A two-dimensional crystal of GaInSeTe (P6₃mc) (2 layers) was studied in rVV10 (remark: doubtful), where its ionisation energy equals 5.7 eV.
A two-dimensional crystal of GeAsSe (C2/m) (3 layers) was studied in r2SCAN+D3(BJ), where its ionisation energy equals 5.0 eV.
A sheet of VOBr2 (Immm) (3 layers) was studied in r2SCAN+D3(BJ), where its ionisation energy equals 6.6 eV.
Within r2SCAN+SOC, a (0001)-oriented rhombohedral NdOF surface (R-3m) (6.5 Å film) is found to have an ionisation energy of 5.2 eV.